r2SCAN+rVV10 predicts that triclinic CuSe6F2 (space group P-1, triclinic) has a bulk over shear modulus of 2.19, a longitudinal sound speed of 2.71 km/s, a transverse sound speed of 1.44 km/s, a mean sound speed of 1.61 km/s, a Debye temperature of 171 K and a minimum lattice thermal conductivity of 0.40 W/(m K).

r²SCAN predicts that the 121Sb Mössbauer effect in rhombohedral Pb2LaSbO6 (space group R-3, rhombohedral) has an isomer shift against InSb (Sb) of 7.93 mm/s, a quadrupole coupling (Sb) of 1.65 mm/s, a field gradient Vzz (Sb) of -3.77 ×10²¹ V/m² and a field gradient's asymmetry (Sb) of 0.00.

r2SCAN+rVV10 gives rhombohedral K3La3PaS8 (space group R-3m, rhombohedral) an other spins edge below the valence band top of 2.42 eV and an other spins edge above the conduction band bottom of 0.08 eV.

r²SCAN gives trigonal Ba3AgBi2O9 (space group P-3m1, trigonal) an interband ε2 (0.5 eV) of 13, an interband ε2 (0.75 eV) of 21, an interband ε2 (1 eV) of 8.1, an interband ε2 (1.25 eV) of 4.1, an interband ε2 (1.5 eV) of 5.3 and an interband ε2 (2 eV) of 4.7.

r²SCAN gives monoclinic La2Rh2Ge (space group C2/c, monoclinic) a mean interband ε2 from 800 to 2500 nm of 32.

r2SCAN+rVV10 predicts that RhSeBr (space group P21/m) has a hole density of states mass of 2.9 m_e, an effective density of valence states at 300 K of 1.2e+20 per cm³ and a distance to the next valence band of 0.47 eV.

HSE predicts that BaAgVTe3 (space group P21/m) has a calculated least direct gap of 0.75 eV.

r2SCAN+SOC gives tetragonal RbTl2ZnCl5 (space group I4/mcm, tetragonal) a valence spin splitting of 0.00 meV, a valence spin splitting coefficient α of 0.00 eV Å, a conduction spin splitting of 0.00 meV and a conduction spin splitting coefficient α of 0.00 eV Å.